Within GGA-PBEsol, CdNi2O4 (Fd-3m, cubic) (ferromagnetic) is found to have a density of electronic states g(E) within roughly 0.4 eV on either side of the Fermi level of 0.526 states/eV per atom, an electron spin polarization in an energy window around EF of 75.04 % and a maximum spin magnetic moment on a single atom of 0.737 μB.
FeAg (P4/mmm) (on the lattice of FePt) was studied in GGA-PBEsol, where its net magnetic moment μ equals 1.41 μ_B/atom.
Within PET-MAD-S 1.6 (machine-learned potential), Ga2AlN3 (P3m1, trigonal) (P3m1 atomic arrangement with 17% mixed pairs) is found to have a ΔHf of -1.00 eV/atom.
VWSe4 (P-6m2, hexagonal) was studied in rev-vdW-DF2, where its ΔHf equals -0.63 eV/atom.
Within GGA-PBE, a 2D slab of NbWSe4 is found to have an E_vac − EF of 5.34 eV.
FeB2 (Pnma, orthorhombic) was studied in HSE, where its calculated Eg equals 1.20 eV.
Within MACE-MPA-0 (machine-learned potential), ordered Sn0.25Ge0.75O2 (P3m1, trigonal) is found to have a ΔHf of -1.58 eV/atom.
Within GGA-PBEsol, BaSrScTaO6 (F-43m) is found to have a lattice parameter a of 8.122 Å, a crystal density of 6.779 g/cm³ and a mean distance to the closest neighbouring atom of 2.169 Å.
Within GGA-PBEsol, TaNb2ZrN4 (R3m, rhombohedral) is found to have a density of electronic states g(E) within roughly 0.2 eV on either side of the Fermi level of 0.423 states/eV per atom.
Within r²SCAN, delta′-NbN is found to have a wavenumber of the lowest-lying optical phonon at the Brillouin zone centre (negative if imaginary) of 176.7 1/cm.
InGaAlP3 (Imm2, orthorhombic) (+1% (001) biaxial strain) was studied in revPBE, where its mean atomic volume equals 23.4 Å3/atom.
PbZnSeTe (P3m1, trigonal) was studied in GGA-PBE, where its mean atomic volume equals 34.2 Å3/atom.
Within GGA-PBEsol, KLiTa2O6 (R3, rhombohedral) (-0.75% (0001) biaxial strain) is found to have a mean atomic volume of 12.2 Å3/atom.
Within HSE, ordered Sn0.1Si0.4Ge0.5 (I-4m2, tetragonal) is found to have a calculated Eg of 0.85 eV.
ordered Ge1.5Si1.5N4 (Pm, monoclinic) (ε_[100] = -0.75%, uniaxial) was studied in DFT-LDA, where its calculated Eg equals 3.43 eV.
Mn4GaAlC2 (P-6m2, hexagonal) was studied in SevenNet-0 (machine-learned potential), where its mean atomic volume equals 11.2 Å3/atom.